V8Mn5Al3 (R3m, rhombohedral) | r2SCAN meta-GGA | volume: 14 Å³/atom